Si/Si0.9375Ge0.0625 on Ge(001) by HSE06 with spin–orbit coupling => electron barrier from the first layer into the second 0.0451 eV, hole barrier from the first layer into the second -0.0453 eV, calculated first layer's gap 0.469 eV, calculated second layer's gap 0.468 eV
tetragonal CoPt(001)/tetragonal MnF2(100) interface by r²SCAN+rVV10 (remark: this method failed a lab check: work of separation) => work of separation 1.18 J/m²
Au on Ga2AsSb(001) by r²SCAN => interface energy 0.310 J/m²
tetragonal InGaP2(100) [zincblende (110)]/tetragonal BaTiO3(110) interface by r²SCAN+rVV10 => work of separation 1.20 J/m², shortest distance across 1.97 Å, interface dipole 2.02 eV
monoclinic LuTaO4(11-1)/orthorhombic CaBr2(010) interface, fit 2 by r²SCAN+rVV10 => work of separation 0.454 J/m², shortest distance across 2.28 Å, interface dipole -0.618 eV
antiperovskite Na3OCl(110)/zinc-blende ZnTe(110) interface by r²SCAN+rVV10 => work of separation 1.04 J/m², shortest distance across 1.93 Å, interface dipole -4.00 eV
I4/mmm In(001) on Fm-3m HfB12(100) by r²SCAN+rVV10 => work of separation 2.09 J/m², shortest distance across 2.35 Å, contact potential -0.774 eV
Fm-3m CeO2(110) on Fd-3m Si(110), fit 2 by r²SCAN+rVV10 => work of separation 2.27 J/m², shortest distance across 1.66 Å, interface dipole -1.83 eV